Simulation summary

## Fm-3m Cu(111) on P6/mmm ThIr5(10-10)
r2SCAN+rVV10 results
work of separation: 3.35 J/m²
shortest distance across: 2.53 Å
contact potential: -0.765 eV

## Fm-3m Pt(100) on I4/mcm Ta2B(001), fit 2
r2SCAN+rVV10 results
work of separation: 6.39 J/m²
shortest distance across: 2.61 Å
contact potential: 0.822 eV

## Im-3m Nb(110) on Pm-3m YPd3(110)
r2SCAN+rVV10 results
work of separation: 3.98 J/m²
shortest distance across: 2.61 Å
contact potential: 0.220 eV

## Fm-3m Au(111) on I41/a ZrGeO4(103), fit 3
r2SCAN+rVV10 results
remark: this method failed a lab check: work of separation
work of separation: 0.741 J/m²

## Fd-3m ZnAl2S4(111) on P63/mmc Zr2N2S(0001)
r2SCAN+rVV10 results
work of separation: 1.52 J/m²
shortest distance across: 2.01 Å
interface dipole: -0.0312 eV

## Fm-3m PrH2(111) on P-3m1 MgBr2(0001), fit 2
r2SCAN+rVV10 results
remark: this method failed a lab check: work of separation
work of separation: 0.214 J/m²

## P42/mmc PtS(101) on Pm-3m CsPbF3(110), fit 3
r2SCAN+rVV10 results
work of separation: 0.602 J/m²
shortest distance across: 2.04 Å
interface dipole: 1.00 eV

## R-3m RbNdSe2(0001) on P6_3/mmc MoSe2(0001)
r2SCAN+rVV10 results
work of separation: 0.230 J/m²
shortest distance across: 3.47 Å
interface dipole: -2.06 eV

## I4mm BaSrTi2O6(110) [perovskite (100)] on Pm-3m PbTiO3(100)
r2SCAN+rVV10 results
work of separation: 2.66 J/m²
shortest distance across: 1.98 Å
interface dipole: -2.85 eV

## P6/mmm MgB2(10-11) on Fm-3m PaAs(100)
r2SCAN+rVV10 results
work of separation: 1.97 J/m²
shortest distance across: 2.19 Å
contact potential: 0.286 eV

## R-3m Cs2O(0001) on F-43m InP(110), fit 3
r2SCAN+rVV10 results
work of separation: 0.323 J/m²
shortest distance across: 3.55 Å
interface dipole: -2.17 eV

## I4/mmm In(110) on P-6m2 InSe(0001)
r2SCAN+rVV10 results
remark: this method failed a lab check: work of separation
work of separation: 0.310 J/m²

## Pnma InSbS3(001) on P4mm BaTiO3(210)
r2SCAN+rVV10 results
work of separation: 0.640 J/m²
shortest distance across: 1.96 Å
interface dipole: 1.58 eV

## I4/mmm Mn2Au(001) on F-43m TbNiSb(100)
r2SCAN+rVV10 results
remark: this method failed a lab check: work of separation
work of separation: 2.42 J/m²

## Fm-3m BaF2(110) on I4/mcm Ba3SiO5(112)
r2SCAN+rVV10 results
work of separation: 0.922 J/m²
shortest distance across: 2.55 Å
interface dipole: 1.10 eV

## I4/mmm TiAl3(112) on I4/mcm Ni2B(211)
r2SCAN+rVV10 results
work of separation: 4.08 J/m²
shortest distance across: 2.16 Å
contact potential: -1.03 eV

## P6/mmm VB2(10-11) on I41/amd TiO2(101)
r2SCAN+rVV10 results
remark: this method failed a lab check: work of separation
work of separation: 0.875 J/m²

## I4/mmm TiAl3(101) on Fd-3m ZnAl2S4(111)
r2SCAN+rVV10 results
remark: this method failed a lab check: work of separation
work of separation: 1.72 J/m²

## F-43m ZnTe(110) on Fm-3m ZrO2(110)
r2SCAN+rVV10 results
work of separation: 0.750 J/m²
shortest distance across: 1.86 Å
interface dipole: 1.42 eV

## I4_1/amd Mg2NF(001) on I-43m Li3NbO4(100)
r2SCAN+rVV10 results
work of separation: 1.70 J/m²
shortest distance across: 2.02 Å
interface dipole: -0.231 eV

## Fm-3m LaP(100) on Pm-3m RbMnF3(100)
r2SCAN+rVV10 results
work of separation: 1.49 J/m²
shortest distance across: 2.45 Å
interface dipole: 0.660 eV

## Pm-3m LuPd(110) on P6_3/mmc Ru(10-11), fit 2
r2SCAN+rVV10 results
work of separation: 4.09 J/m²
shortest distance across: 2.61 Å
contact potential: -1.52 eV

## Fm-3m ZrO2(111) on P6_3/mmc MoTe2(0001)
r2SCAN+rVV10 results
work of separation: 0.470 J/m²
shortest distance across: 3.44 Å
interface dipole: 0.442 eV

## P21/m TaSe3(001) on Pnma LaBO3(101)
r2SCAN+rVV10 results
remark: this method failed a lab check: work of separation
work of separation: 0.402 J/m²